zinc-blende GaN (F-43m); LDA; calculated minimum direct band gap 1.653 eV; vs experimental value: band gap = 3.3 eV (zincblende, low temperature)